Computed values

Compound & Symmetry & System & Method & Remark & Result \\
\hline
ordered Hf$_{0.75}$Zr$_{0.25}$Se$_{1.75}$Te$_{0.25}$ & #156 & Cl at the Se position (Cl$_{Se}$) (site 5 of 7), 1 out of 21 & MS0 & doubtful: it includes the strain energy of another functional's geometry & ΔE$_{sub}$ -0.26 eV \\
GaMg$_2$(0001) surface & #194 & 7.2 Å thin film & PBEsol & - & vacuum work function 3.89 eV \\